Computed values

compacted SiO2 glass, one He atom, in the ring of 8 Si and 8 O forming one cell's limiting constriction, whose centre lies 1.96 Å from the nearest atom of the undistorted network, shortest contact 2.23 Å for He···O; rev-vdW-DF2 on r2SCAN+rVV10 geometries (remark: not checked against measurements; the glass is a bond-switching model); bottleneck energy of the easiest permeation path through the glass, relative to the permeant in vacuum: 0.36 eV; overall diffusion barrier along the optimal minimum-energy path (MEP) through the glass, referenced to the lowest-energy site: 0.42 eV